Task: estimate the PBEsol result for AlInSi2O7 (C2, No. 5).
Answer: static permittivity 12.7